HfO2 [Pca21], O-site vacancy (V_O), on the O site with 4 Hf neighbours at a mean 2.18 Å, net spin 0 μB at charge 0 and 1 μB at charge -1 by HISS (remark: from an extrapolated curve; such barriers missed their lab check, and real ones can be far lower) -> classical electron capture barrier at charge 0 from the configuration coordinate diagram 0.00 eV